Computed values

Formula  Symmetry  System  Method  CBM depth below vacuum [eV]  lab value
phosphophyllite (Zn2Fe(PO4)2·4H2O)  -  (0 0 1)-oriented surface, O (out of PO) termination above O, H, P (out of PO) and H, from the bulk band edges  r²SCAN+U  3.44  -
HgCd4Se5  R3m  (11-20) surface, ending in HgCd4Se5 over HgCd4Se5, from the bulk band edges  HSE06  5.07  -
ZnRhF5  C2/c  (11-1) surface, ending in half a plane of Rh over F, from the bulk band edges  r2SCAN  5.93  -
Ba2Mn2Sb2O  P63/mmc  (0001) surface, ending in BaO over Mn, from the bulk band edges  r²SCAN+rVV10  0.97  -
scheelite-type KReO4  -  (0 0 1)-oriented surface, 2 O termination above KRe, from the bulk band edges  HSE06  3.14  -
tetragonal C12H16AgBF4N4O2  P-4, no. 81  (1 1 1)-oriented surface, N (out of CN) termination above 2 H (out of CH2N), a half layer of C, HF, H, C3H3, a half layer of H and CH, from the bulk band edges  r²SCAN+rVV10  1.75  -
rhombohedral HfNb3O6  R-3, no. 148  (21-34)-oriented surface, HfNb3O6 termination above HfNb3O6, from the bulk band edges  HSE06  2.51  -
hexagonal Rb3W2Cl9  P63/mmc, no. 194  (10-10)-oriented surface, a half layer of RbCl termination above 2 Cl, from the bulk band edges  HSE06  2.12  -
ZnPt(CN)4  P42/mcm  (102) surface, ending in CN over CN and ZnPt, from the bulk band edges  HSE06  2.69  -
tetragonal HgZnTe2  P-4m2, no. 115  (1 0 0)-oriented surface, HgTe termination above ZnTe, from the bulk band edges  HSE06  4.43  -
orthorhombic Ge5Te4S  Imm2, no. 44  (0 1 0)-oriented surface, GeTe termination above Te, from the bulk band edges  r²SCAN+rVV10  3.90  -
orthorhombic NbIrS4  Pmn21, no. 31  (0 0 1)-oriented surface, 2 S termination above 2 S and Nb2Ir2, from the bulk band edges  HSE06  5.32  -
fergusonite LaNbO4  -  (1 1 -1)-oriented surface, O termination above La, from the bulk band edges  r2SCAN  1.21  -
NiMoO4  Cmcm  (110) surface, ending in O over Mo and 3 O, from the bulk band edges  r²SCAN+U  6.10  -
monoclinic SbAs3Te6  P21/m, no. 11  (0 0 1)-oriented surface, Te termination above Te and As, from the bulk band edges  HSE06  4.11  -
orthorhombic GeF2  Pnma, no. 62  (1 1 0)-oriented surface, Ge termination above F, from the bulk band edges  r²SCAN+rVV10  2.75  -
Ba2ZnTeO6  Fm-3m  (100) surface, ending in O over 2 Ba, from the bulk band edges  HSE06  2.15  -
Ba2TaMoO6  Fm-3m  (100) surface, ending in TaMoO4 over Ba2O2, from the bulk band edges  HSE06  2.56  -
monoclinic La3Y13O24  C2, no. 5  (2 1 -1)-oriented surface, 2 O termination above O, from the bulk band edges  HSE06  1.26  -
cubic Mg6NiO8  Fm-3m, no. 225  (1 0 0)-oriented surface, Mg2NiO4 termination above O, from the bulk band edges  r²SCAN+U  4.26  -
tetragonal InAlP2  I-42d, no. 122  (1 0 1)-oriented surface, a half layer of P termination above In, from the bulk band edges  r2SCAN  3.36  -
tetragonal AgCuIn2Se4  I-4, no. 82  (0 0 1)-oriented surface, a half layer of Se termination above CuIn, from the bulk band edges  r²SCAN+rVV10  4.71  -
tetragonal Sr3CaMn2O8  P4mm, no. 99  (0 0 1)-oriented surface, O termination above Sr, MnO2 and Ca, from the bulk band edges  HSE06  2.23  -
SrTiO3  Imma  (011) surface, ending in SrO2 over Ti, from the bulk band edges  r2SCAN  2.67  SrTiO3 (perovskite, Pm-3m): electron affinity = 4.1 eV
K2Sn2O3  I213  (110) surface, ending in half a plane of K2Sn2 over O, from the bulk band edges  HSE06  0.21  -
monoclinic MnGeO3  C2/c, no. 15  (1 1 0)-oriented surface, O termination above Mn, from the bulk band edges  r²SCAN+U  4.26  -
KLi3GeO4  P-1  (111) surface, ending in 2 Li over Li, from the bulk band edges  r2SCAN  -0.09  -
CsSnSe3  P-1  (11-1) surface, ending in Se over Se and SnSe, from the bulk band edges  HSE06  4.15  -
triclinic C10H9AgF3N3O3S  P-1, no. 2  (1 -1 2)-oriented surface, 2 F termination above H (out of 4 H), H, C (out of CONH), C (out of C4ON), CF, ON (out of CONS), a half layer of C4H6, CS (out of CONS), C, C3ON (out of C4ON), ONH (out of CONH), Ag, 3 H (out of 4 H) and 2 F, from the bulk band edges  HSE06  2.46  -
double perovskite Ca2MgWO6  -  (0 1 0)-oriented surface, O termination above O, from the bulk band edges  r2SCAN  3.48  -
elpasolite Cs2AgBiBr6  -  (1 0 0)-oriented surface, a half layer of Cs2Br2 termination above AgBiBr4, from the bulk band edges  HSE06  2.99  -
orthorhombic Ba2Sb2O7  Imma, no. 74  (1 1 0)-oriented surface, a half layer of O termination above O and 2 O, from the bulk band edges  HSE06  4.02  -